rev-vdW-DF2 run on NiCoS2 in P-4m2 (remark: not the ground state; doubtful) finished: formation energy = -0.43 eV/atom
TM run on cobalt disilicide in I4/mcm finished: formation energy = -0.51 eV/atom [experimental value: CoSi2 (Fm-3m): formation enthalpy -24.6 kcal/mol (298 K)]